Relaxed structures from a DFT study of these cases:
- Mo(CO)6 adsorbed on a full inhibitor layer of bis(dimethylamino)dimethylsilane (bound by SiMe2(NMe2)2 → SiC4H12N* + C2H6N*; 1.1 per nm²) on bare TiN(100)
- the reaction [C2H6N]* + Mo(CO)6 → [C2H6N]Mo(CO)5* + CO at a full inhibitor layer of bis(dimethylamino)dimethylsilane (bound by SiMe2(NMe2)2 → SiC4H12N* + C2H6N*; 1.1 per nm²) on bare TiN(100)
- the reaction Mo(CO)6 → Mo(CO)5* + CO* at a full inhibitor layer of bis(dimethylamino)dimethylsilane (bound by SiMe2(NMe2)2 → SiC4H12N* + C2H6N*; 1.1 per nm²) on bare TiN(100)
- Mo(CO)6 adsorbed on a full inhibitor layer of bis(dimethylamino)dimethylsilane (bound by SiMe2(NMe2)2 → SiC4H12N* + C2H6N*; 1.1 per nm²), less one molecule per cell, on bare TiN(100)
- the reaction Mo(CO)6 → Mo(CO)5* + CO* at a full inhibitor layer of bis(dimethylamino)dimethylsilane (bound by SiMe2(NMe2)2 → SiC4H12N* + C2H6N*; 1.1 per nm²), less one molecule per cell, on bare TiN(100)

They can include metastable forms and reference structures, such as a clean host or a free molecule. Learned potentials proposed many of the starting structures, and made any amorphous part.

A slab (C12H18MoN82O6SiTi80), relaxed in r2SCAN+rVV10 with the first 80 atoms held:
200
Lattice="13.3585 0 0 0 13.3585 0 0 0 25" pbc="T T F"
N 0 0 6
N 6.679 0 6
Ti 4.676 0.668 6
Ti 11.355 0.668 6
N 2.672 1.336 6
N 9.351 1.336 6
Ti 0.668 2.004 6
Ti 7.347 2.004 6
N 5.343 2.672 6
N 12.023 2.672 6
Ti 3.34 3.34 6
Ti 10.019 3.34 6
N 1.336 4.008 6
N 8.015 4.008 6
Ti 6.011 4.676 6
Ti 12.691 4.676 6
N 4.008 5.343 6
N 10.687 5.343 6
Ti 2.004 6.011 6
Ti 8.683 6.011 6
N 0 6.679 6
N 6.679 6.679 6
Ti 4.676 7.347 6
Ti 11.355 7.347 6
N 2.672 8.015 6
N 9.351 8.015 6
Ti 0.668 8.683 6
Ti 7.347 8.683 6
N 5.343 9.351 6
N 12.023 9.351 6
Ti 3.34 10.019 6
Ti 10.019 10.019 6
N 1.336 10.687 6
N 8.015 10.687 6
Ti 6.011 11.355 6
Ti 12.691 11.355 6
N 4.008 12.023 6
N 10.687 12.023 6
Ti 2.004 12.691 6
Ti 8.683 12.691 6
Ti 0 0 8.112
Ti 6.679 0 8.112
N 4.676 0.668 8.112
N 11.355 0.668 8.112
Ti 2.672 1.336 8.112
Ti 9.351 1.336 8.112
N 0.668 2.004 8.112
N 7.347 2.004 8.112
Ti 5.343 2.672 8.112
Ti 12.023 2.672 8.112
N 3.34 3.34 8.112
N 10.019 3.34 8.112
Ti 1.336 4.008 8.112
Ti 8.015 4.008 8.112
N 6.011 4.676 8.112
N 12.691 4.676 8.112
Ti 4.008 5.343 8.112
Ti 10.687 5.343 8.112
N 2.004 6.011 8.112
N 8.683 6.011 8.112
Ti 0 6.679 8.112
Ti 6.679 6.679 8.112
N 4.676 7.347 8.112
N 11.355 7.347 8.112
Ti 2.672 8.015 8.112
Ti 9.351 8.015 8.112
N 0.668 8.683 8.112
N 7.347 8.683 8.112
Ti 5.343 9.351 8.112
Ti 12.023 9.351 8.112
N 3.34 10.019 8.112
N 10.019 10.019 8.112
Ti 1.336 10.687 8.112
Ti 8.015 10.687 8.112
N 6.011 11.355 8.112
N 12.691 11.355 8.112
Ti 4.008 12.023 8.112
Ti 10.687 12.023 8.112
N 2.004 12.691 8.112
N 8.683 12.691 8.112
N 0.001 0.001 10.216
Ti 4.697 0.665 10.236
Ti 11.39 0.667 10.236
N 9.361 1.338 10.238
Ti 0.658 1.988 10.249
Ti 7.332 1.993 10.229
N 5.339 2.67 10.234
N 12.021 2.674 10.249
Ti 3.333 3.331 10.227
Ti 10.029 3.345 10.219
N 8.018 4.01 10.235
Ti 6.004 4.667 10.225
Ti 12.689 4.681 10.229
N 10.688 5.344 10.24
N 4.004 5.351 10.24
Ti 1.995 6.012 10.222
Ti 8.7 6.017 10.217
N 0.004 6.678 10.246
N 6.68 6.679 10.237
Ti 11.363 7.33 10.224
Ti 4.679 7.375 10.206
N 2.668 8.017 10.239
N 9.345 8.017 10.241
Ti 0.66 8.674 10.221
Ti 7.308 8.698 10.217
N 12.024 9.354 10.239
Ti 3.376 10.013 10.225
Ti 10.023 10.009 10.215
N 1.341 10.683 10.246
N 8.021 10.684 10.237
Ti 6.011 11.347 10.231
Ti 12.699 11.382 10.228
N 4.005 12.027 10.246
N 10.685 12.024 10.244
Ti 1.98 12.703 10.249
Ti 8.664 12.7 10.232
N 6.68 13.352 10.239
N 2.675 1.333 10.252
N 1.332 4.004 10.251
N 5.343 9.353 10.257
Ti 2.597 1.365 12.245
Ti 9.374 1.354 12.229
Ti 5.363 2.772 12.245
Ti 8.034 4.013 12.22
Ti 3.984 5.354 12.225
Ti 6.682 6.664 12.225
Ti 2.675 8.022 12.233
Ti 9.355 8.01 12.228
Ti 12.019 9.352 12.23
Ti 1.313 10.677 12.23
Ti 8.02 10.666 12.224
Ti 3.977 11.939 12.237
Ti 10.675 12.024 12.235
Ti 12.024 2.665 12.292
Ti 1.349 4.019 12.292
N 12.682 4.684 12.336
Ti 10.67 5.351 12.287
Ti 0.011 6.691 12.291
N 4.668 7.325 12.319
N 6.017 11.353 12.34
Ti 6.806 13.336 12.315
N 11.33 0.67 12.362
N 0.679 2.017 12.357
N 7.353 2.015 12.359
N 3.341 3.344 12.381
N 10.006 3.342 12.352
N 6.014 4.69 12.39
N 2.015 6.022 12.367
N 8.676 6.019 12.368
N 11.35 7.362 12.357
N 0.666 8.691 12.375
N 7.352 8.677 12.359
N 3.336 10.019 12.365
N 10.019 10.011 12.384
N 12.68 11.324 12.365
N 2.03 12.678 12.373
N 8.707 12.681 12.39
Ti 13.348 13.348 12.355
Ti 5.356 9.325 12.563
N 4.673 0.672 12.684
Si 5.003 0.697 14.4
C 13.344 0.042 14.504
N 5.259 9.124 14.521
N 6.658 0.041 14.622
H 5.661 3.173 14.601
Mo 12.616 4.663 14.628
H 3.156 9.062 14.659
H 7.645 1.912 14.821
C 11.566 2.91 14.862
C 0.973 3.596 14.914
C 10.77 5.591 14.858
C 0.185 6.491 14.915
H 7.328 9.132 14.912
H 6.029 11.376 14.855
H 8.674 0.485 15.03
H 7.77 11.663 15.026
H 3.735 11.959 14.981
C 5.018 2.434 15.102
H 4.011 2.845 15.146
C 7.683 0.906 15.231
H 3.975 7.56 15.163
C 4.045 8.664 15.159
C 6.773 12.069 15.241
H 2.79 0.061 15.296
O 10.9 2.077 15.328
C 6.396 8.762 15.34
C 3.795 12.993 15.344
O 1.778 2.895 15.38
O 9.857 6.084 15.381
O 0.69 7.403 15.426
H 6.497 7.666 15.444
O 13.351 0.087 15.643
H 5.405 2.381 16.125
H 3.989 8.985 16.209
H 7.562 0.959 16.32
H 6.677 12.135 16.332
H 6.301 9.164 16.36
H 4.082 12.936 16.398
C 12.575 4.681 16.603
O 12.551 4.696 17.75

A slab (C6H18N82SiTi80), relaxed in r2SCAN+rVV10 with the first 80 atoms held:
187
Lattice="13.3585 0 0 0 13.3585 0 0 0 25" pbc="T T F"
N 0 0 6
N 6.679 0 6
Ti 4.676 0.668 6
Ti 11.355 0.668 6
N 2.672 1.336 6
N 9.351 1.336 6
Ti 0.668 2.004 6
Ti 7.347 2.004 6
N 5.343 2.672 6
N 12.023 2.672 6
Ti 3.34 3.34 6
Ti 10.019 3.34 6
N 1.336 4.008 6
N 8.015 4.008 6
Ti 6.011 4.676 6
Ti 12.691 4.676 6
N 4.008 5.343 6
N 10.687 5.343 6
Ti 2.004 6.011 6
Ti 8.683 6.011 6
N 0 6.679 6
N 6.679 6.679 6
Ti 4.676 7.347 6
Ti 11.355 7.347 6
N 2.672 8.015 6
N 9.351 8.015 6
Ti 0.668 8.683 6
Ti 7.347 8.683 6
N 5.343 9.351 6
N 12.023 9.351 6
Ti 3.34 10.019 6
Ti 10.019 10.019 6
N 1.336 10.687 6
N 8.015 10.687 6
Ti 6.011 11.355 6
Ti 12.691 11.355 6
N 4.008 12.023 6
N 10.687 12.023 6
Ti 2.004 12.691 6
Ti 8.683 12.691 6
Ti 0 0 8.112
Ti 6.679 0 8.112
N 4.676 0.668 8.112
N 11.355 0.668 8.112
Ti 2.672 1.336 8.112
Ti 9.351 1.336 8.112
N 0.668 2.004 8.112
N 7.347 2.004 8.112
Ti 5.343 2.672 8.112
Ti 12.023 2.672 8.112
N 3.34 3.34 8.112
N 10.019 3.34 8.112
Ti 1.336 4.008 8.112
Ti 8.015 4.008 8.112
N 6.011 4.676 8.112
N 12.691 4.676 8.112
Ti 4.008 5.343 8.112
Ti 10.687 5.343 8.112
N 2.004 6.011 8.112
N 8.683 6.011 8.112
Ti 0 6.679 8.112
Ti 6.679 6.679 8.112
N 4.676 7.347 8.112
N 11.355 7.347 8.112
Ti 2.672 8.015 8.112
Ti 9.351 8.015 8.112
N 0.668 8.683 8.112
N 7.347 8.683 8.112
Ti 5.343 9.351 8.112
Ti 12.023 9.351 8.112
N 3.34 10.019 8.112
N 10.019 10.019 8.112
Ti 1.336 10.687 8.112
Ti 8.015 10.687 8.112
N 6.011 11.355 8.112
N 12.691 11.355 8.112
Ti 4.008 12.023 8.112
Ti 10.687 12.023 8.112
N 2.004 12.691 8.112
N 8.683 12.691 8.112
Ti 4.692 0.663 10.226
Ti 11.357 0.667 10.211
N 2.677 1.331 10.241
N 9.355 1.339 10.234
Ti 0.67 2.003 10.222
Ti 7.339 1.991 10.235
N 5.343 2.669 10.237
N 12.022 2.673 10.238
Ti 3.341 3.329 10.223
Ti 10.02 3.343 10.213
N 1.334 4.009 10.237
N 8.016 4.01 10.236
Ti 6.007 4.671 10.228
Ti 12.688 4.68 10.217
N 10.687 5.345 10.237
N 4.007 5.351 10.238
Ti 2.004 6.011 10.217
Ti 8.688 6.019 10.216
N 0.003 6.68 10.239
N 6.679 6.68 10.238
Ti 11.359 7.346 10.221
Ti 4.683 7.374 10.208
N 2.67 8.015 10.236
N 9.343 8.019 10.24
Ti 0.664 8.685 10.219
Ti 7.312 8.696 10.221
N 12.022 9.351 10.237
Ti 3.374 10.011 10.23
Ti 10.022 10.013 10.217
N 1.341 10.683 10.238
N 8.016 10.686 10.239
Ti 6.002 11.351 10.241
Ti 12.689 11.355 10.211
N 4.008 12.023 10.239
N 10.682 12.023 10.238
Ti 2.009 12.69 10.23
Ti 8.663 12.699 10.235
N 6.677 13.353 10.244
N 13.357 13.356 10.237
N 5.344 9.353 10.262
Ti 2.58 1.366 12.23
Ti 9.375 1.357 12.225
Ti 12.033 2.673 12.231
Ti 5.36 2.768 12.234
Ti 1.334 4.024 12.228
Ti 8.032 4.014 12.223
Ti 3.987 5.349 12.224
Ti 10.685 5.343 12.23
Ti 0.002 6.679 12.232
Ti 6.678 6.665 12.228
Ti 2.671 8.02 12.229
Ti 9.355 8.011 12.226
Ti 12.021 9.354 12.23
Ti 1.31 10.687 12.223
Ti 8.018 10.67 12.226
Ti 3.971 11.932 12.239
Ti 10.679 12.025 12.23
Ti 13.345 13.345 12.228
N 4.667 7.324 12.328
Ti 6.808 13.344 12.315
N 11.359 0.671 12.384
N 0.662 2.007 12.4
N 7.353 2.017 12.371
N 3.334 3.343 12.386
N 10.026 3.345 12.389
N 6.011 4.684 12.402
N 12.689 4.682 12.387
N 2 6.017 12.388
N 8.689 6.014 12.387
N 11.355 7.348 12.386
N 0.662 8.684 12.387
N 7.355 8.676 12.364
N 3.328 10.016 12.371
N 10.02 10.012 12.388
N 6.014 11.357 12.35
N 12.685 11.352 12.386
N 1.996 12.69 12.386
N 8.71 12.686 12.4
Ti 5.358 9.325 12.539
N 4.657 0.678 12.684
Si 4.908 0.536 14.394
N 5.275 9.148 14.529
N 6.617 0.055 14.647
H 3.179 9.081 14.676
H 3.952 11.563 14.746
H 7.366 2.026 14.863
H 5.176 3.012 14.885
H 7.344 9.143 14.909
H 6.209 11.337 14.85
H 7.912 11.808 15.045
H 8.559 0.738 15.073
H 3.999 7.568 15.148
H 2.781 12.839 15.128
H 3.561 2.43 15.249
C 4.07 8.674 15.166
C 3.838 12.569 15.176
C 7.52 1.031 15.271
C 4.619 2.157 15.29
C 6.414 8.746 15.32
C 6.874 12.098 15.254
H 6.523 7.643 15.363
H 4.022 8.975 16.225
H 4.119 12.46 16.229
H 4.909 2.064 16.341
H 6.756 12.137 16.346
H 7.384 1.057 16.36
H 6.323 9.089 16.364
